Calculated properties

Calculations on a Zn atom (bonded to 3 Cu of the surface) of the adsorbed product of the step ZnEt* → Zn* + Et* (earlier: ZnEt2 dissociates at its bond to Et) on uncovered (111) face of copper (adsorbate coverage of 1.14 per nm²) with r²SCAN+rVV10 (remark: the product may have lower forms) yield a min. Zn-Cu bond length (to surface) of 2.40 Å, a longest Zn–Cu bond length to the surface of 2.43 Å and a Δz above the uppermost heavy atom of the adsorbate-free surface of 1.9 Å.